[SevenNet-l3i5 (machine-learned potential)] Al3Ga2N4As (R3m) (remark: doubtful: it relaxed to a cell whose proportions differ from the given one's by over 8%): Hill shear modulus = 46.91 GPa, Hill-averaged Young's modulus = 125.0 GPa, elastic constant C11 = 233.0 GPa, elastic constant C12 = 85.82 GPa, elastic constant C13 = 75.28 GPa, elastic constant C33 = 190.5 GPa
[PET-OMAD-S (machine-learned potential)] CuAgB2S4 (I-4): Hill shear modulus = 45.25 GPa, Hill-averaged Young's modulus = 119.5 GPa, largest normal-mode wavenumber at the simulation cell's Brillouin-zone center = 645.6 cm⁻¹, excess enthalpy over a mechanical mixture of I-42d CuBS2 and I-42d AgBS2 = 28.30 meV atom⁻¹, Hill-averaged Poisson ratio = 0.321, polycrystalline longitudinal sound velocity = 6.160 km/s
[PET-OMat-S (machine-learned potential)] RhPtAs (F-43m): Hill shear modulus = 29.68 GPa, Hill-averaged Young's modulus = 84.13 GPa, elastic constant C11 = 191.4 GPa, elastic constant C12 = 157.9 GPa, elastic constant C44 = 43.52 GPa, Hill-averaged Poisson ratio = 0.417
[SevenNet-l3i5 (machine-learned potential)] MoCo5RhGa (Pmmm): Hill shear modulus = 75.93 GPa, Hill-averaged Young's modulus = 200.8 GPa, largest normal-mode wavenumber at the simulation cell's Brillouin-zone center = 260.3 cm⁻¹, excess enthalpy over a mechanical mixture of P4/mmm MoRh6Ga and P4/mmm MoCo6Ga = -0.221 meV atom⁻¹, Hill-averaged Poisson ratio = 0.322, polycrystalline longitudinal sound velocity = 5.485 km/s
[PET-MAD-S 1.6 (machine-learned potential)] MgCuZn2 (P63/mmc): Hill shear modulus = 31.28 GPa, Hill-averaged Young's modulus = 82.62 GPa, elastic constant C11 = 127.6 GPa, elastic constant C12 = 86.25 GPa, elastic constant C13 = 35.81 GPa, elastic constant C33 = 127.9 GPa
[SevenNet-0+D3(BJ) (machine-learned potential)] Hf2H4Se3S (Cm) (remark: doubtful: it relaxed to a cell whose proportions differ from the given one's by over 8%): Hill shear modulus = 19.12 GPa, Hill-averaged Young's modulus = 46.92 GPa, largest normal-mode wavenumber at the simulation cell's Brillouin-zone center = 4164 cm⁻¹, Hill-averaged Poisson ratio = 0.227, polycrystalline longitudinal sound velocity = 2.989 km/s, S-wave velocity of the polycrystalline material = 1.777 km/s
[SevenNet-l3i5 (machine-learned potential)] ScInGaAl (Pmmm): Hill shear modulus = 23.23 GPa, Hill-averaged Young's modulus = 62.48 GPa, Hill-averaged Poisson ratio = 0.345, polycrystalline longitudinal sound velocity = 4.217 km/s, S-wave velocity of the polycrystalline material = 2.052 km/s, elastic Debye temperature θ_D = 255.9 K
[PET-MAD-S 1.6+D3(BJ) (machine-learned potential)] ordered In0.25Al0.75Se (P6_3mc): Hill shear modulus = 17.56 GPa, Hill-averaged Young's modulus = 44.20 GPa, elastic constant C11 = 92.22 GPa, elastic constant C12 = 27.43 GPa, elastic constant C13 = 10.41 GPa, elastic constant C33 = 33.49 GPa
[DFT (PBEsol)] K2PbSe2 (P-3m1): Hill shear modulus = 9.04 GPa, Hill-averaged Young's modulus = 24.27 GPa, elastic constant C11 = 43.02 GPa, elastic constant C12 = 20.18 GPa, elastic constant C13 = 23.30 GPa
[MACE-MPA-0 (machine-learned potential)] LaHgHfSb3 (P2_1/m): Hill shear modulus = 14.56 GPa, Hill-averaged Young's modulus = 40.01 GPa, Hill-averaged Poisson ratio = 0.374, polycrystalline longitudinal sound velocity = 2.868 km/s, S-wave velocity of the polycrystalline material = 1.287 km/s, elastic Debye temperature θ_D = 142.7 K
[PET-MAD-S 1.6 (machine-learned potential)] ZrMoPt4 (Pmmm): Hill shear modulus = 94.35 GPa, Hill-averaged Young's modulus = 245.7 GPa, Hill-averaged Poisson ratio = 0.302, polycrystalline longitudinal sound velocity = 4.472 km/s, S-wave velocity of the polycrystalline material = 2.381 km/s, elastic Debye temperature θ_D = 313.7 K
[MACE-MPA-0 (machine-learned potential)] NaRhGa (P4/nmm): Hill shear modulus = 15.92 GPa, Hill-averaged Young's modulus = 41.69 GPa, elastic constant C11 = 74.02 GPa, elastic constant C12 = 18.73 GPa, elastic constant C13 = 22.81 GPa, elastic constant C33 = 54.00 GPa